At the HSE06-D3//r2SCAN+rVV10 level, EtSH adsorbed on bare monoclinic HfO2(-111) (coverage 0.76 per nm², reacted: split into C2H5S (on Hf) and H (on O), 1 S-H bond opened) (remark: not checked against measurements; other products may be lower) shows a reactive adsorption energy from the gas (negative if exothermic) of -1.82 eV.

According to r2SCAN+rVV10, CO on hydroxylated rutile SnO2(110) (4.7 terminal OH, 4.7 bridging OH per nm²) (coverage 0.78 per nm², reacted: CO2 (with O from the surface, unbound)) (remark: not checked against measurements; electrons probably enter the slab's conduction band, so it's sensitive to the cell and method; depends on the slab's thickness; other products may be lower) has a reactive adsorption energy from the gas (negative if exothermic) of 0.36 eV.

According to RPBE-D3//r2SCAN+rVV10, ClF3 on H-terminated Si(111), all top-layer Si dangling bonds capped by H (coverage 0.87 per nm², reacted: split into FCl (unbound) and 2 × F (on Si), 2 Cl-F bonds opened) (remark: not checked against measurements; other products may be lower) has a reactive adsorption energy from the gas (negative if exothermic) of -5.75 eV.

According to HSE06-D3//r2SCAN+rVV10, HCl adsorbed on bare tetragonal SrTiO3(001), TiO2-ended (coverage 0.83 per nm², reacted: split into Cl (on Ti) and H (on O), 1 Cl-H bond opened) (remark: not checked against measurements; the real surface's reconstruction is left out; other products may be lower) has a reactive adsorption energy from the gas (negative if exothermic) of -2.01 eV.

According to rev-vdW-DF2//r2SCAN+rVV10, SiMe3Cl adsorbed on bare hexagonal La2O3(0001) (coverage 0.83 per nm², reacted: split into SiC3H9 (on O) and Cl (on La), 1 Si-Cl bond opened) (remark: not checked against measurements; other products may be lower) has a reactive adsorption energy from the gas (negative if exothermic) of -1.96 eV.

According to r2SCAN+rVV10, NF3/fluorinated w-ZnO(10-10) (11.9 F nm⁻²) (coverage 0.75 per nm², reacted: split into NO (with O from the surface, unbound) and 3 × F (on Zn), 3 F-N bonds opened) (remark: not checked against measurements; the surface is metastable, as it has a lower form; other products may be lower) has a reactive adsorption energy from the gas (negative if exothermic) of -4.60 eV.

At the r2SCAN+rVV10 level, atomic N adsorbed on α-cristobalite SiO2(101) with 2.4 OSiMe3 and 2.4 OH per nm² (coverage 0.61 per nm², reacted: CH3N (with CH3 from the surface, on Si)) (remark: not checked against measurements; one of several forms of this termination; other products may be lower) shows a reactive adsorption energy from the gas (negative if exothermic) of -3.65 eV.

According to RPBE, PH3 adsorbed on bare β-Mo2N(001) (coverage 0.69 per nm², reacted: split into PH (on Mo) and 2 × H (on Mo), 2 P-H bonds opened) (remark: the same calculation in r2SCAN+rVV10 missed its lab check; the surface is metastable, as it has a lower form; other products may be lower) has a reactive adsorption energy from the gas (negative if exothermic) of -2.34 eV.

According to rev-vdW-DF2//r2SCAN+rVV10, hexafluoroacetylacetone (enol) adsorbed on hydroxylated bixbyite Y2O3(111), with 3.1 bridging OH per nm² (coverage 0.52 per nm², reacted: split into C5HO2F6 (on Y) and H (on O), 1 O-H bond opened) (remark: not checked against measurements; other products may be lower) has a reactive adsorption energy from the gas (negative if exothermic) of -2.66 eV.

At the RPBE-D3//r2SCAN+rVV10 level, ClF3 adsorbed on amorphous Al2O3 with 7.2 OH per nm² (coverage 0.90 per nm², reacted: split into OFCl (with O from the surface, unbound) and 2 × F (on Al), 2 Cl-F bonds opened) (remark: not checked against measurements; one small patch, and a learned potential made the glass; the surface is metastable, as it has a lower form; other products may be lower) shows a reactive adsorption energy from the gas (negative if exothermic) of -2.28 eV.

At the r2SCAN+rVV10 level, ZrCp(NMe2)3 adsorbed on Mo(110), with half a layer of O in threefold hollows (2×1) (coverage 0.89 per nm², reacted: split into ZrC9H17N2 (on Mo and O) and C2H6N (on Mo), 1 Zr-N bond opened) (remark: not checked against measurements; other products may be lower) shows a reactive adsorption energy from the gas (negative if exothermic) of -3.35 eV.

According to rev-vdW-DF2//r2SCAN+rVV10, TiCl4 adsorbed on fluorinated bixbyite In2O3(111), with 10.1 F per nm² (coverage 0.56 per nm², reacted: TiFCl4 (with F from the surface, on In and O)) (remark: not checked against measurements; one of several forms of this termination; other products may be lower) has a reactive adsorption energy from the gas (negative if exothermic) of -1.53 eV.